Calculated properties

## rocksalt magnesium monoxide, Mg-site As ($\mathrm{As_{Mg}}$), charge state +1, free-carrier scattering neglected, defect concentration 1 × 10²⁰ cm⁻³, T = 300 K, RTA
r2SCAN + T-matrix and Boltzmann transport results
remark: this method missed its lab check on dopants that give free carriers; the defect's scattering is probably a little low
phonon frequency (below which 50% of the heat is carried): 6.3 THz
phonon mean free path (below which 50% of the heat is carried): 31 nm

## diamond cubic elemental silicon, interstitial Pt ($\mathrm{Pt_{i}}$), BTE-RTA at 300 K, neutral defect density of 1e20 cm^-3
PBEsol (partly with r2SCAN force constants) + T-matrix and Boltzmann transport results
remark: the same calculation in r2SCAN missed its lab check; from a small supercell, whose images affect the defect strongly; rough, as an atom is too loosely held to be harmonic; rough, as it relaxed to another structure than r2SCAN's; that move may be an artifact of one k-point; rough, as its distortion may be an artifact of one k-point
phonon frequency (below which 50% of the heat is carried): 3.6 THz
phonon mean free path (below which 50% of the heat is carried): 52 nm

## w-aluminium nitride, N-site H ($\mathrm{H_{N}}$), charge state +2, free-carrier scattering neglected, defect concentration 1 × 10²⁰ cm⁻³, T = 300 K, RTA
r2SCAN + T-matrix and Boltzmann transport results
remark: this method missed its lab check on dopants that give free carriers; the defect's scattering is probably a little low
phonon frequency (below which 50% of the heat is carried): 3.1 THz
phonon mean free path (below which 50% of the heat is carried): 750 nm

## bixbyite diindium trioxide, In-site Co ($\mathrm{Co_{In}}$), In site with S$_{6}$ symmetry, neutral charge state, defect concentration 1×10²⁰ cm⁻³, T = 300 K, RTA
PBEsol (partly with r2SCAN force constants) + T-matrix and Boltzmann transport results
remark: the same calculation in r2SCAN missed its lab check
phonon frequency (below which 50% of the heat is carried): 1.5 THz
phonon mean free path (below which 50% of the heat is carried): 120 nm

## 4H-carborundum, 4H, 300 K, RTA
HSE06 (partly with r2SCAN force constants) + Boltzmann transport (3- and 4-phonon and isotope scattering) results
phonon frequency (below which 10% of the heat is carried): 1.6 THz
phonon frequency (below which 50% of the heat is carried): 4.9 THz
phonon frequency (below which 90% of the heat is carried): 11 THz

## IGZO (ZnInGaO$_{4}$) (space group R3m), O-site F ($\mathrm{F_{O}}$), 1 × 10²⁰ cm⁻³ defects of charge +1 on oxygen sites surrounded by 1 Ga and 3 Zn, ordered structural model, at 300 K within the RTA, phonon scattering by carriers ignored
HSE06 (partly with r2SCAN force constants) + T-matrix and Boltzmann transport results
remark: the same calculation in r2SCAN missed its lab check on dopants that give free carriers; the defect's scattering is probably a little low; the real, disordered material conducts heat much less well
phonon frequency (below which 50% of the heat is carried): 1.6 THz
phonon mean free path (below which 50% of the heat is carried): 210 nm

## zincblende Ge$_{0.5}$Si$_{0.5}$, Ge-site Au ($\mathrm{Au_{Ge}}$), ordered host, 1×10²⁰ defects per cm³ in charge state -1, at 300 K, within the RTA, excluding free-carrier scattering
r2SCAN + T-matrix and Boltzmann transport results
remark: this method missed its lab check on dopants that give free carriers; rough, as its electronic state depends on the k-points; the real, disordered material conducts heat much less well; sensitive to a small gap between the defect's levels
phonon frequency (below which 50% of the heat is carried): 2.4 THz
phonon mean free path (below which 50% of the heat is carried): 66 nm

## zincblende gallium monoarsenide, As-site S ($\mathrm{S_{As}}$), charge state +1, free-carrier scattering neglected, defect concentration 1 × 10²⁰ cm⁻³, T = 300 K, RTA
r2SCAN + T-matrix and Boltzmann transport results
remark: this method missed its lab check on dopants that give free carriers; the defect's scattering is probably a little low
phonon frequency (below which 50% of the heat is carried): 1.7 THz
phonon mean free path (below which 50% of the heat is carried): 200 nm

## zinc-blende GaSb (space group F-43m), H on Sb's site, charge -2, H relaxed off the site, like an interstitial beside a vacancy, no free-carrier scattering, 1e20 defects/cm³, 300 K, relaxation-time approximation
HSE06 (partly with r2SCAN force constants) + T-matrix and Boltzmann transport results
remark: the same calculation in r2SCAN missed its lab check on dopants that give free carriers; the defect's scattering is probably a little low; from a small supercell, whose images affect the defect strongly; rough, as an atom is too loosely held to be harmonic
phonon frequency (below which 50% of the heat is carried): 0.74 THz
phonon mean free path (below which 50% of the heat is carried): 290 nm

## β-trisilicon tetranitride, N-site P ($\mathrm{P_{N}}$), 6h N site, charge +1, 1 unpaired electron, no free-carrier scattering, 1e20 defects/cm³, 300 K, relaxation-time approximation
r2SCAN + T-matrix and Boltzmann transport results
remark: this method missed its lab check on dopants that give free carriers; the defect's scattering is probably a little low; leaves out scattering by the defect's spin or reorientation; this method makes the pure crystal's conductivity far too high
phonon frequency (below which 50% of the heat is carried): 3.9 THz
phonon mean free path (below which 50% of the heat is carried): 100 nm

## beta-gallium sesquioxide (space group C2/m), O-site Cl ($\mathrm{Cl_{O}}$), O site (CN = 3, two octahedral Ga neighbors), defect charge +1, defect density 1e20 cm^-3, 300 K, single-mode relaxation time approximation, carrier scattering of phonons excluded
HSE06 (partly with r2SCAN force constants) + T-matrix and Boltzmann transport results
remark: the same calculation in r2SCAN missed its lab check on dopants that give free carriers; the defect's scattering is probably a little low
phonon frequency (below which 50% of the heat is carried): 2.1 THz
phonon mean free path (below which 50% of the heat is carried): 78 nm

## cubic diamond (carbon), substitutional O ($\mathrm{O_{C}}$), q = +1, S = 1/2, n$_{def}$ = 1 × 10²⁰ cm⁻³, T = 300 K, RTA solution, no scattering by free electrons or holes
r2SCAN + T-matrix and Boltzmann transport results
remark: this method missed its lab check on dopants that give free carriers; leaves out scattering by the defect's spin or reorientation
phonon frequency (below which 50% of the heat is carried): 6.4 THz
phonon mean free path (below which 50% of the heat is carried): 1300 nm

## cubic BAs (space group F-43m), interstitial Li, charge +1, no free-carrier scattering, 1e20 defects/cm³, 300 K, relaxation-time approximation
HSE06 (partly with r2SCAN force constants) + T-matrix and Boltzmann transport results
remark: the same calculation in r2SCAN missed its lab check on dopants that give free carriers
phonon frequency (below which 50% of the heat is carried): 4.3 THz
phonon mean free path (below which 50% of the heat is carried): 430 nm

## ZB indium monoarsenide, In-site Ca ($\mathrm{Ca_{In}}$), charge state -1, free-carrier scattering neglected, defect concentration 1 × 10²⁰ cm⁻³, T = 300 K, RTA
HSE06 (partly with r2SCAN force constants) + T-matrix and Boltzmann transport results
remark: the same calculation in r2SCAN missed its lab check on dopants that give free carriers; the defect's scattering is probably a little low
phonon frequency (below which 50% of the heat is carried): 0.86 THz
phonon mean free path (below which 50% of the heat is carried): 280 nm

## monoclinic hafnium(IV) oxide, O-site S ($\mathrm{S_{O}}$), threefold O site, neutral, S relaxed off the site, 1e20 defects/cm³, 300 K, relaxation-time approximation
r2SCAN + T-matrix and Boltzmann transport results
remark: this method missed its lab check; the host's anharmonic force constants fit less well than usual
phonon frequency (below which 50% of the heat is carried): 2.1 THz
phonon mean free path (below which 50% of the heat is carried): 40 nm

## sapphire (aluminum(III) oxide), Al-site W ($\mathrm{W_{Al}}$), charge state +3, free-carrier scattering neglected, defect concentration 1 × 10²⁰ cm⁻³, T = 300 K, RTA
HSE06 (partly with r2SCAN force constants) + T-matrix and Boltzmann transport results
remark: the same calculation in r2SCAN missed its lab check on dopants that give free carriers; the defect's scattering is probably a little low
phonon frequency (below which 50% of the heat is carried): 5.2 THz
phonon mean free path (below which 50% of the heat is carried): 27 nm